Relaxed structures from a DFT study of C on Ga's site at the As core of the Lomer edge dislocation in GaAs (F-43m)

They can include metastable forms and reference structures, such as a clean host or a free molecule. Learned potentials proposed many of the starting structures, and made any amorphous part.

The defect in the dipole's cell (As280CGa279, charge +1, net moment 0.6 μB), relaxed in r2SCAN:
560
Lattice="19.9079 -20.1493 -2.0116 19.9108 20.1493 1.9971 0 0 16.0337" pbc="T T T"
Ga 20.067 -17.959 -0.093
As 18.125 -16.528 -0.006
As 22.113 -16.51 0
Ga 20.446 -12.257 -0.012
Ga 24.446 -12.274 -0.007
Ga 16.55 -12.152 -0.011
Ga 12.643 -11.998 -0.008
As 26.52 -10.878 -0.009
As 18.535 -10.761 -0.009
As 22.457 -10.816 -0.011
As 10.626 -10.686 -0.005
As 14.642 -10.685 -0.009
Ga 8.627 -6.677 -0.001
Ga 12.599 -6.676 -0.007
Ga 16.501 -6.568 -0.008
Ga 20.368 -6.482 -0.009
Ga 24.372 -6.474 -0.01
Ga 28.453 -6.387 -0.01
Ga 32.536 -6.414 -0.011
As 10.613 -5.365 -0.004
As 6.722 -5.224 -0.002
As 14.506 -5.226 -0.006
As 18.357 -5.04 -0.008
As 22.314 -5.03 -0.008
As 26.346 -4.979 -0.01
As 34.636 -5.025 -0.012
As 30.5 -4.866 -0.011
Ga 9.401 -1.242 -0.005
Ga 11.834 -1.246 -0.003
C 36.637 -1.151 -0.014
Ga 5.562 -0.811 -0.002
Ga 15.678 -0.824 -0.006
Ga 19.692 -0.743 -0.007
Ga 23.725 -0.699 -0.008
Ga 33.194 -0.667 -0.013
Ga 1.509 -0.612 -0.001
Ga 27.807 -0.627 -0.01
As 36.853 -2.071 1.73
As 19.568 -19.36 1.934
As 34.349 3.824 1.939
Ga 18.303 -15.104 1.989
Ga 22.288 -15.118 2.006
As 20.338 -13.675 1.995
As 24.369 -13.722 2.001
As 16.479 -13.537 1.988
Ga 18.533 -9.368 1.995
Ga 22.455 -9.372 1.994
Ga 26.499 -9.394 1.997
Ga 30.514 -9.411 1.998
Ga 10.62 -9.34 1.998
Ga 14.631 -9.338 1.994
As 8.61 -8.021 2.002
As 12.626 -8.02 1.997
As 16.58 -7.937 1.996
As 20.471 -7.905 1.996
As 24.461 -7.932 1.995
As 28.506 -7.878 1.996
Ga 10.606 -4.034 2.001
Ga 6.831 -3.862 2.004
Ga 14.387 -3.866 1.998
Ga 18.16 -3.628 1.997
Ga 22.126 -3.599 1.996
Ga 34.741 -3.56 1.967
Ga 26.207 -3.525 1.995
Ga 30.484 -3.375 1.995
As 8.783 -2.515 1.997
As 12.437 -2.521 2.004
As 5.107 -2.209 1.997
As 16.111 -2.215 1.999
As 20.046 -2.148 1.997
As 24.051 -2.118 1.996
As 28.204 -2.027 1.995
As 32.769 -2.046 1.994
Ga 8.202 1.912 2
Ga 13.047 1.907 2.001
Ga 4.088 2.116 1.999
Ga 17.179 2.097 1.999
Ga 21.194 2.147 1.998
Ga 36.034 2.095 1.969
Ga 25.133 2.208 1.997
Ga 28.802 2.681 1.992
Ga 32.274 2.658 1.986
As 10.627 3.108 2.001
As 6.27 3.476 2.002
As 14.993 3.463 2.002
As 19.099 3.584 2
As 23.071 3.64 1.998
As 26.778 3.934 1.994
As 30.548 4.266 1.99
Ga 8.605 7.718 2.002
Ga 12.633 7.717 2.001
Ga 16.707 7.864 2
Ga 20.699 7.902 1.999
Ga 24.591 8.014 1.997
Ga 28.513 8.17 1.993
As 10.617 9.241 2.001
As 14.628 9.264 2
As 18.684 9.337 2
As 22.604 9.404 1.998
As 26.505 9.473 1.996
Ga 24.633 13.592 1.998
Ga 16.738 13.668 2
Ga 20.777 13.665 1.999
As 18.813 15.094 1.998
As 22.775 15.118 1.997
Ga 37.325 -0.641 3.88
Ga 18.982 16.629 3.903
Ga 19.945 -18.012 3.982
As 22.043 -16.564 3.993
As 18.074 -16.514 3.998
Ga 20.443 -12.254 3.998
Ga 24.442 -12.278 4.005
Ga 16.544 -12.157 3.994
Ga 12.648 -12.01 3.986
As 26.516 -10.88 4.002
As 18.529 -10.764 3.998
As 22.455 -10.816 3.999
As 10.63 -10.694 3.996
As 14.639 -10.687 3.997
Ga 8.626 -6.68 4.009
Ga 12.598 -6.679 4.002
Ga 16.5 -6.57 4.001
Ga 20.368 -6.482 4
Ga 24.374 -6.473 3.999
Ga 28.458 -6.383 4
Ga 32.564 -6.382 3.997
As 10.612 -5.367 4.005
As 6.72 -5.226 4.006
As 14.505 -5.228 4.003
As 18.356 -5.041 4.001
As 22.315 -5.03 4
As 26.349 -4.978 3.999
As 34.675 -4.976 3.995
As 30.508 -4.861 4
Ga 9.393 -1.241 4.003
Ga 11.829 -1.243 4.005
Ga 5.543 -0.818 4.002
Ga 15.678 -0.824 4.003
Ga 1.521 -0.732 3.994
Ga 19.692 -0.743 4.002
Ga 23.726 -0.699 4.001
Ga 27.812 -0.621 4
Ga 33.205 -0.64 3.993
As 7.747 0.527 4.001
As 13.483 0.523 4.006
As 3.671 0.702 3.996
As 17.555 0.694 4.003
As 21.586 0.747 4.002
As 25.62 0.819 4.002
As 35.404 0.816 4
As 29.278 1.342 3.998
As 31.764 1.338 3.997
Ga 10.622 4.635 4.007
Ga 6.417 4.915 4.008
Ga 14.829 4.908 4.006
Ga 18.883 5.008 4.004
Ga 22.85 5.057 4.003
Ga 34.406 5.236 3.955
Ga 26.681 5.308 3.998
Ga 30.534 5.569 3.992
As 8.591 6.216 4.008
As 12.654 6.214 4.006
As 16.794 6.411 4.006
As 20.812 6.479 4.005
As 24.666 6.637 4.001
As 28.524 6.833 3.996
As 32.568 6.791 3.976
Ga 14.633 10.752 4.006
Ga 18.679 10.783 4.004
Ga 22.602 10.796 4.006
Ga 26.509 10.82 4.001
As 16.668 12.219 4.007
As 24.558 12.221 4.001
As 12.614 12.26 4.012
As 20.66 12.256 4.006
Ga 22.952 16.546 3.992
As 21.077 18.046 3.962
As 36.992 -2.093 5.93
As 19.551 -19.397 6.004
Ga 18.295 -15.102 6.004
Ga 22.258 -15.15 6.002
As 20.33 -13.677 6.002
As 24.347 -13.74 6.001
As 16.476 -13.527 6.005
Ga 10.626 -9.354 6.008
Ga 18.529 -9.372 6.004
Ga 22.455 -9.371 6.002
Ga 26.503 -9.391 6.003
Ga 30.524 -9.4 6.003
Ga 14.628 -9.344 6.004
As 8.615 -8.03 6.011
As 12.625 -8.023 6.006
As 16.577 -7.941 6.005
As 20.468 -7.907 6.004
As 24.463 -7.931 6.003
As 28.51 -7.875 6.003
Ga 10.61 -4.034 6.008
Ga 6.836 -3.863 6.011
Ga 14.387 -3.865 6.005
Ga 18.162 -3.629 6.005
Ga 22.129 -3.599 6.004
Ga 26.216 -3.522 6.002
Ga 34.833 -3.508 5.989
Ga 30.514 -3.365 6.002
As 8.786 -2.517 6.006
As 12.438 -2.518 6.011
As 5.114 -2.211 6.008
As 16.112 -2.215 6.007
As 20.048 -2.148 6.006
As 24.056 -2.118 6.004
As 28.217 -2.024 6.003
As 32.818 -2.031 6.002
Ga 8.182 1.907 6.007
Ga 13.043 1.907 6.01
Ga 4.052 2.097 6.005
Ga 17.176 2.097 6.008
Ga 21.19 2.148 6.007
Ga 25.127 2.208 6.006
Ga 35.931 2.199 6.005
Ga 28.789 2.683 6.002
Ga 32.258 2.674 6.001
As 10.617 3.105 6.009
As 6.242 3.466 6.007
As 14.99 3.463 6.011
As 19.096 3.585 6.009
As 23.066 3.641 6.008
As 26.767 3.937 6.005
As 34.284 3.918 5.997
As 30.526 4.274 6
Ga 8.602 7.718 6.013
Ga 12.633 7.719 6.011
Ga 16.707 7.867 6.01
Ga 20.697 7.904 6.008
Ga 24.591 8.014 6.007
Ga 28.513 8.168 6.001
As 10.616 9.241 6.014
As 14.629 9.267 6.012
As 18.684 9.342 6.011
As 22.604 9.404 6.01
As 26.505 9.473 6.004
Ga 24.625 13.596 6.002
Ga 16.756 13.699 5.997
Ga 20.735 13.727 5.978
As 22.77 15.131 5.997
As 18.778 15.203 5.952
Ga 19.945 -18.012 8.026
As 22.043 -16.565 8.011
As 18.074 -16.514 8.009
Ga 20.443 -12.255 8.007
Ga 24.442 -12.279 7.999
Ga 16.544 -12.157 8.015
Ga 12.647 -12.009 8.028
As 26.517 -10.881 8.002
As 18.529 -10.764 8.01
As 22.455 -10.816 8.004
As 10.629 -10.693 8.021
As 14.639 -10.687 8.013
Ga 8.629 -6.681 8.013
Ga 12.6 -6.679 8.009
Ga 16.501 -6.569 8.008
Ga 20.369 -6.482 8.007
Ga 24.377 -6.472 8.006
Ga 28.465 -6.378 8.006
Ga 32.584 -6.367 8.005
As 10.615 -5.367 8.012
As 6.724 -5.226 8.014
As 14.506 -5.228 8.01
As 18.357 -5.041 8.008
As 22.317 -5.03 8.008
As 26.354 -4.976 8.006
As 34.698 -4.956 8.005
As 30.52 -4.854 8.006
Ga 9.394 -1.242 8.012
Ga 11.829 -1.243 8.014
Ga 5.545 -0.822 8.015
Ga 15.677 -0.824 8.011
Ga 1.535 -0.737 8.016
Ga 19.692 -0.743 8.01
Ga 23.726 -0.699 8.008
Ga 37.325 -0.693 8.003
Ga 27.814 -0.622 8.007
Ga 33.222 -0.625 8.004
As 7.745 0.525 8.012
As 13.482 0.523 8.014
As 3.672 0.698 8.014
As 17.555 0.693 8.011
As 21.585 0.746 8.01
As 25.619 0.819 8.009
As 35.423 0.808 8.002
As 29.276 1.343 8.006
As 31.763 1.34 8.005
Ga 10.617 4.633 8.014
Ga 6.404 4.907 8.013
Ga 14.828 4.909 8.014
Ga 18.881 5.01 8.013
Ga 22.847 5.059 8.012
Ga 26.674 5.312 8.01
Ga 34.376 5.295 8.004
Ga 30.525 5.573 8.006
As 8.583 6.211 8.014
As 12.652 6.214 8.015
As 16.793 6.413 8.016
As 20.81 6.483 8.014
As 24.66 6.641 8.014
As 28.517 6.838 8.008
As 32.539 6.827 8.004
Ga 14.642 10.766 8.011
Ga 18.682 10.798 8.01
Ga 22.589 10.817 8.003
Ga 26.507 10.821 8.008
As 16.675 12.239 8.007
As 24.556 12.227 8.007
As 12.628 12.279 8.016
As 20.647 12.292 7.994
Ga 22.97 16.536 8.007
Ga 19.003 16.575 7.998
As 21.086 18.017 8.002
Ga 18.303 -15.104 10.018
Ga 22.288 -15.119 9.999
As 20.338 -13.675 10.009
As 24.369 -13.722 10.001
As 16.479 -13.537 10.022
Ga 18.533 -9.368 10.013
Ga 22.457 -9.372 10.009
Ga 26.502 -9.393 10.007
Ga 30.524 -9.401 10.007
Ga 10.618 -9.339 10.019
Ga 14.631 -9.338 10.015
As 8.608 -8.02 10.02
As 12.625 -8.02 10.015
As 16.58 -7.937 10.013
As 20.471 -7.905 10.011
As 24.463 -7.932 10.009
As 28.51 -7.876 10.007
Ga 10.61 -4.035 10.016
Ga 6.836 -3.864 10.02
Ga 14.387 -3.866 10.013
Ga 18.162 -3.629 10.013
Ga 22.129 -3.599 10.012
Ga 26.216 -3.522 10.011
Ga 34.833 -3.509 10.02
Ga 30.514 -3.365 10.01
As 8.786 -2.517 10.015
As 12.438 -2.519 10.02
As 5.115 -2.212 10.021
As 16.112 -2.215 10.015
As 20.048 -2.149 10.014
As 24.055 -2.118 10.012
As 28.217 -2.024 10.011
As 32.818 -2.031 10.007
Ga 8.182 1.906 10.018
Ga 13.043 1.907 10.018
Ga 4.051 2.097 10.024
Ga 17.176 2.097 10.015
Ga 21.19 2.147 10.014
Ga 25.126 2.208 10.013
Ga 35.932 2.199 9.999
Ga 28.789 2.681 10.011
Ga 32.258 2.674 10.009
As 10.617 3.104 10.017
As 6.241 3.465 10.017
As 14.99 3.462 10.018
As 19.096 3.584 10.017
As 23.066 3.641 10.015
As 26.768 3.935 10.012
As 34.284 3.918 10.011
As 30.527 4.274 10.011
Ga 8.604 7.72 10.015
Ga 12.637 7.723 10.016
Ga 16.709 7.873 10.017
Ga 20.696 7.912 10.016
Ga 24.581 8.028 10.015
Ga 28.509 8.17 10.014
As 10.619 9.244 10.016
As 14.632 9.275 10.017
As 18.685 9.352 10.017
As 22.593 9.426 10.015
As 26.502 9.477 10.015
Ga 24.631 13.595 10.014
Ga 16.762 13.695 10.016
Ga 20.757 13.696 10.015
As 22.777 15.125 10.014
As 18.81 15.151 10.015
As 19.567 -19.36 10.074
As 36.992 -2.093 10.076
As 18.126 -16.529 12.013
As 22.113 -16.511 12.004
Ga 20.446 -12.257 12.017
Ga 24.446 -12.274 12.01
Ga 16.55 -12.152 12.02
Ga 12.643 -11.998 12.022
As 26.52 -10.878 12.011
As 18.535 -10.761 12.017
As 22.457 -10.816 12.013
As 10.626 -10.686 12.022
As 14.642 -10.685 12.018
Ga 8.624 -6.676 12.025
Ga 12.598 -6.676 12.018
Ga 16.502 -6.568 12.017
Ga 20.369 -6.482 12.016
Ga 24.374 -6.474 12.014
Ga 28.458 -6.385 12.012
Ga 32.563 -6.382 12.013
As 10.612 -5.365 12.021
As 6.718 -5.223 12.025
As 14.506 -5.227 12.018
As 18.357 -5.04 12.017
As 22.316 -5.03 12.016
As 26.349 -4.978 12.014
As 34.674 -4.977 12.014
As 30.507 -4.862 12.011
Ga 9.393 -1.242 12.02
Ga 11.828 -1.243 12.022
Ga 5.543 -0.819 12.027
Ga 15.677 -0.824 12.019
Ga 1.521 -0.733 12.037
Ga 19.692 -0.744 12.018
Ga 23.726 -0.699 12.016
Ga 27.812 -0.622 12.014
Ga 33.205 -0.641 12.016
As 7.746 0.526 12.023
As 13.482 0.523 12.023
As 3.671 0.702 12.032
As 17.555 0.693 12.019
As 21.585 0.746 12.018
As 25.62 0.818 12.017
As 35.404 0.816 12.005
As 29.278 1.341 12.015
As 31.765 1.337 12.014
Ga 10.623 4.635 12.019
Ga 6.417 4.914 12.017
Ga 14.831 4.909 12.021
Ga 18.883 5.01 12.019
Ga 22.849 5.058 12.018
Ga 26.679 5.31 12.015
Ga 30.533 5.57 12.018
As 8.592 6.215 12.017
As 12.656 6.215 12.019
As 16.795 6.413 12.02
As 20.812 6.482 12.019
As 24.663 6.64 12.015
As 28.523 6.834 12.018
As 32.567 6.791 12.031
Ga 14.642 10.766 12.023
Ga 18.681 10.798 12.024
Ga 22.588 10.818 12.028
Ga 26.504 10.823 12.02
As 16.675 12.239 12.026
As 24.554 12.229 12.021
As 12.627 12.278 12.017
As 20.646 12.292 12.037
Ga 22.97 16.536 12.021
Ga 19.003 16.575 12.031
As 21.086 18.017 12.023
Ga 20.067 -17.959 12.102
Ga 37.325 -0.641 12.125
Ga 34.405 5.236 12.053
As 19.53 -19.316 14.022
Ga 18.297 -15.113 14.02
Ga 22.3 -15.11 14.019
As 20.336 -13.68 14.019
As 24.377 -13.715 14.018
As 16.483 -13.531 14.022
Ga 18.534 -9.368 14.02
Ga 22.457 -9.372 14.018
Ga 26.5 -9.394 14.018
Ga 10.621 -9.34 14.025
Ga 14.631 -9.337 14.021
As 8.61 -8.021 14.028
As 12.626 -8.019 14.023
As 16.581 -7.937 14.021
As 20.472 -7.905 14.02
As 24.462 -7.932 14.019
As 28.506 -7.879 14.017
Ga 10.606 -4.033 14.025
Ga 6.83 -3.86 14.029
Ga 14.387 -3.866 14.022
Ga 18.161 -3.628 14.021
Ga 22.127 -3.6 14.021
Ga 34.741 -3.561 14.042
Ga 26.208 -3.526 14.019
Ga 30.484 -3.376 14.016
As 8.783 -2.514 14.024
As 12.437 -2.52 14.027
As 5.106 -2.208 14.033
As 16.111 -2.215 14.024
As 20.047 -2.148 14.022
As 24.052 -2.118 14.021
As 28.204 -2.027 14.018
As 32.769 -2.046 14.015
Ga 8.202 1.911 14.024
Ga 13.047 1.907 14.026
Ga 4.088 2.115 14.03
Ga 17.179 2.097 14.023
Ga 21.194 2.147 14.022
Ga 36.034 2.095 14.035
Ga 25.133 2.209 14.021
Ga 28.802 2.682 14.02
Ga 32.274 2.658 14.024
As 10.627 3.107 14.024
As 6.27 3.475 14.022
As 14.994 3.463 14.026
As 19.099 3.585 14.024
As 23.071 3.641 14.022
As 26.777 3.935 14.02
As 30.548 4.266 14.021
Ga 8.606 7.719 14.022
Ga 12.635 7.719 14.023
Ga 16.708 7.867 14.024
Ga 20.697 7.904 14.024
Ga 24.591 8.015 14.02
Ga 28.513 8.17 14.021
As 10.618 9.241 14.02
As 14.63 9.267 14.022
As 18.684 9.342 14.023
As 22.604 9.404 14.02
As 26.505 9.474 14.022
Ga 24.624 13.597 14.027
Ga 16.756 13.699 14.035
As 22.769 15.132 14.031
As 34.349 3.824 14.069
Ga 20.735 13.727 14.052
As 18.777 15.203 14.077
As 36.853 -2.071 14.276
As 7.763 0.531 16.029
As 13.484 0.523 16.031
As 35.582 0.501 16.019
As 3.711 0.72 16.031
As 17.556 0.694 16.028
As 21.586 0.747 16.027
As 25.62 0.819 16.026
As 29.276 1.333 16.022
As 31.765 1.322 16.022
Ga 10.625 4.635 16.029
Ga 6.423 4.917 16.029
Ga 14.831 4.908 16.03
Ga 18.883 5.008 16.028
Ga 22.851 5.056 16.027
Ga 26.68 5.308 16.024
Ga 34.393 5.273 16.021
Ga 30.533 5.57 16.022
As 8.595 6.218 16.029
As 12.656 6.214 16.029
As 16.795 6.411 16.029
As 20.813 6.479 16.028
As 24.665 6.637 16.025
As 28.523 6.833 16.024
As 32.554 6.811 16.021
Ga 10.607 10.738 16.026
Ga 14.633 10.752 16.028
Ga 18.679 10.783 16.03
Ga 22.602 10.796 16.024
Ga 26.509 10.82 16.026
As 16.668 12.219 16.026
As 24.557 12.222 16.027
As 12.614 12.26 16.022
As 20.66 12.256 16.024
Ga 22.951 16.547 16.037
Ga 18.981 16.629 16.127
As 21.076 18.046 16.064
